Computed values

harmonic transition-state theory on rev-vdW-DF2 gives the reaction SiO* → O* + Si* on Si-terminated Mo5Si3(110) (remark: this method missed its lab check on barriers) a log10 k_fwd (s⁻¹) at 200 °C of 8.7, a log10 k_fwd (s⁻¹) at 300 °C of 9.4, a log10 k_fwd (s⁻¹) at 400 °C of 10.0, a log10(k_rev/s⁻¹) at 300 °C, per site at unit coverages of 7.8 and a base-10 logarithm of the reactive sticking coefficient at 300 °C of 0.0.

harmonic transition-state theory on r2SCAN+rVV10//rev-vdW-DF2 gives CH3CCHCCH2* → CH3CCH* + CH2C* on Al/Rh-terminated RhAl(110) (remark: the same calculation in rev-vdW-DF2 missed its lab check on barriers; the barrier may be too low, as DFT didn't follow the whole path) a log10 k_fwd (s⁻¹) at 200 °C of -0.1, a log10 k_fwd (s⁻¹) at 300 °C of 2.3, a log10 k_fwd (s⁻¹) at 400 °C of 4.0 and a log10(k_rev/s⁻¹) at 300 °C, per site at unit coverages of 2.9.

harmonic transition-state theory on r2SCAN+rVV10//rev-vdW-DF2 predicts that the reaction Mo(CH2CHCHCH2)* → Mo(CH2CHCHCH)* + H* on Mo(110) (remark: the same calculation in rev-vdW-DF2 missed its lab check on barriers) has a log10 k_fwd (s⁻¹) at 200 °C of 6.2, a log10 k_fwd (s⁻¹) at 300 °C of 7.4, a log10 k_fwd (s⁻¹) at 400 °C of 8.3 and a log10(k_rev/s⁻¹) at 300 °C, per site at unit coverages of 2.9.

harmonic transition-state theory on rev-vdW-DF2 gives loss of one Cl atom from adsorbed AlClF to the surface, forming AlF* and Cl*, on Al-terminated Al3Ti(110) (remark: this method missed its lab check on barriers) a log10 k_fwd (s⁻¹) at 200 °C of 8.3, a log10 k_fwd (s⁻¹) at 300 °C of 9.1, a log10 k_fwd (s⁻¹) at 400 °C of 9.7 and a log10(k_rev/s⁻¹) at 300 °C, per site at unit coverages of 12.3.

harmonic transition-state theory on RPBE//rev-vdW-DF2 gives the reaction SiHF* → SiF* + H* on Ni/Si-terminated NiSi(111) (remark: the surface itself rearranges) a log10 k_fwd (s⁻¹) at 200 °C of 8.5, a log10 k_fwd (s⁻¹) at 300 °C of 9.2, a log10 k_fwd (s⁻¹) at 400 °C of 9.8 and a log10(k_rev/s⁻¹) at 300 °C, per site at unit coverages of 3.0.

harmonic transition-state theory on rev-vdW-DF2 gives the surface reaction SiICH2CHCH2_ads → CH2CHCH2_ads + SiI_ads on CoSi2(111), Si termination (remark: this method missed its lab check on barriers) a log10 k_fwd (s⁻¹) at 200 °C of 0.9, a log10 k_fwd (s⁻¹) at 300 °C of 3.1, a log10 k_fwd (s⁻¹) at 400 °C of 4.6 and a log10(k_rev/s⁻¹) at 300 °C, per site at unit coverages of 3.4.

harmonic transition-state theory on RPBE//rev-vdW-DF2 gives loss of one Cl atom from adsorbed SiH2Cl2 to the surface, forming SiH2Cl* and Cl*, on Si-terminated NbSi2(10-12) a log10 k_fwd (s⁻¹) at 200 °C of 10.4, a log10 k_fwd (s⁻¹) at 300 °C of 10.7, a log10 k_fwd (s⁻¹) at 400 °C of 11.0, a log10(k_rev/s⁻¹) at 300 °C, per site at unit coverages of 5.8 and a base-10 logarithm of the reactive sticking coefficient at 300 °C of -6.1.

harmonic transition-state theory on r2SCAN+rVV10//rev-vdW-DF2 gives SiH2Cl* → SiHCl* + H* on the Si-terminated C54-TiSi2(111) surface (remark: the same calculation in rev-vdW-DF2 missed its lab check on barriers) a log10 k_fwd (s⁻¹) at 200 °C of 10.6, a log10 k_fwd (s⁻¹) at 300 °C of 10.9, a log10 k_fwd (s⁻¹) at 400 °C of 11.2 and a log10(k_rev/s⁻¹) at 300 °C, per site at unit coverages of 8.2.